Computed values

## KGdSe$_{2}$ (space group R-3m)
r2SCAN+rVV10 results
electron mass (in the ab plane): 0.68 m_e
electron mass (along c): 0.80 m_e

## In$_{2}$GeSe (space group I-42d)
r2SCAN+rVV10 results
elastic constant (C11): 66.7 GPa
elastic constant (C12): 43.2 GPa
elastic constant (C13): 40.9 GPa
elastic constant (C33): 72.4 GPa
elastic constant (C44): 29.0 GPa
elastic constant (C66): 31.3 GPa

## BaAgPdF6 (space group P1)
DFT-r2SCAN results
distance to the next valence band of its spin: 0.51 eV

## Cs$_{2}$SrCd$_{2}$O$_{4}$ (space group C2/m)
r2SCAN shifted to the HSE06 gap results
refractive index at 589 nm (at 22° from a): 1.90
refractive index at 589 nm (along b): 1.92
refractive index at 589 nm (at 64° from c): 2.09

## CoGeSe (space group P2$_{1}$)
DFT-r2SCAN results
shear modulus: 91.3 GPa
Young's modulus: 220 GPa
Poisson ratio: 0.20
density: 7.38 g/cm³
hydrostatic bulk modulus: 123 GPa
universal anisotropy index: 0.40

## Mg$_{3}$Au$_{12}$Ga (space group P4/mmm)
DFT-r2SCAN results
unscreened plasma energy of free electrons: 6.89 eV
least unscreened plasma energy over polarisations: 6.40 eV
plasmonic quality −ε1/ε2 at 633 nm: 1.1
sunlight absorbed by an opaque piece: 23 %
daylight through a 10 nm film: 39 %
width of hyperbolic range: 0.00 eV

## LaSc2Al3 (space group P4/mmm)
DFT-r2SCAN results
width of hyperbolic range: 0.08 eV
mean interband ε2 from 800 to 2500 nm: 36

## Ti$_{5}$Pd$_{6}$Al (space group Cmmm)
DFT-r2SCAN results
volume: 15.3 Å³/atom